Simulation summary

Formula  System  Functional  Remark  Frequency of resonant phonon scattering [THz]
zinc-blende carborundum  $\mathrm{Cu_{C}}$ center, q = +3, Cu displaced from the lattice site on relaxation, similar to a vacancy–interstitial complex  PBEsol (partly with r2SCAN force constants) + T-matrix  not checked against measurements; the defect's scattering is probably a little low; a weak resonance can come from the cell's size; from a small supercell, whose images affect the defect strongly  3.6